First-principles data

Task: estimate the WC result for Br substituting for B (site 1 of 2) in beta-MoB<sub>2</sub> [#166] (1 in 16) (remark: doubtful: it includes the strain energy of another functional's geometry).
Answer: substitution energy 5.40 eV

Task: estimate the rMS-RPBEl result for ScCoNiGa [F-43m].
Answer: near-Fermi-level density of states (DOS, window half-width ≈ 0.4 eV) 0.347 states/eV per atom, degree of spin polarisation around E<sub>F</sub> 49.58 % and largest local magnetic moment (spin contribution) 1.126 μ_B

Task: estimate the optPBE-vdW result for the (010) surface of TiNbMo5 [Fmm2] (11.2 Å film).
Answer: E<sub>vac</sub> − E<sub>F</sub> 4.67 eV

Task: estimate the HSE06 result for Pt substituting for Rh in SrRhNiGa<sub>2</sub> [#119] (1 in 5).
Answer: substitution energy -0.14 eV

Q: What does GGA-PBEsol give for Ag substituting for Cu (site 1 of 3) in Au3Cu5 [Cmmm] (1 in 20)?
A: The near-Fermi-level density of states (DOS, window half-width ≈ 0.4 eV) is 0.283 states/eV per atom.

Q: What does r²SCAN give for Mg<sub>2</sub>ZnO<sub>3</sub> [#164]?
A: The a-axis lattice constant is 2.989 angstrom and the lattice parameter c is 7.302 angstrom.

When CaO (Fm-3m) is measured, the shear modulus is 81 GPa, the Young's modulus is 200 GPa (ceramic), the C11 is 224 GPa (cubic), the C12 is 57.7 GPa (lime, single crystal, 298 K), the C44 is 81 GPa (NaCl type, single crystal, 298 K, adiabatic) and the Poisson's ratio is 0.21 (300 K, isotropic average from elastic moduli).
Task: estimate the GGA-PBEsol result for CaO.
Answer: shear modulus (VRH average) 80.21 GPa, polycrystalline Young's modulus (Hill) 195.5 GPa, elastic stiffness coefficient c<sub>11</sub> 228.5 GPa, elastic stiffness coefficient c<sub>12</sub> 59.27 GPa, elastic stiffness coefficient c<sub>44</sub> 77.41 GPa and Poisson's ratio (Voigt–Reuss–Hill average) 0.218

Q: What does HSE06 give for La<sub>2</sub>Rh<sub>2</sub>Au [#10]?
A: The near-Fermi-level density of states (DOS, window half-width ≈ 0.4 eV) is 0.443 states/eV per atom.